Ca2SiB2O7 (space group P21)
functional: r2SCAN
net magnetic moment μ: 0.0 μB/atom

TlNa3Br4 (space group No. 47)
functional: r²SCAN+rVV10
volumetric mass density: 4.26 g cm⁻³
energy relative to competing phases: 42 meV atom⁻¹
atomisation energy per atom: 3.01 eV/atom

Ca2LaF7 (space group I4/mmm)
functional: r2SCAN
volumetric mass density: 4.52 g cm⁻³
energy relative to competing phases: 50 meV atom⁻¹
atomisation energy per atom: 5.73 eV/atom

TlGeI3 (space group Pnma)
functional: r²SCAN+rVV10
V/N: 36 Å³/atom